Within r2SCAN on HSE06 geometries, molybdenum at an interstitial site in α-Al2O3 (charge +2, spin 1, about S6 symmetry, nucleus: O with 4 Al at 1.87 to 1.97 Å, 4.25 Å from the atom with the most spin, mean of 6 alike) is found to have a ¹⁷O quadrupolar coupling constant CQ of 2.14 MHz and an atomic spin population (Voronoi partitioning) of 0.002 electrons.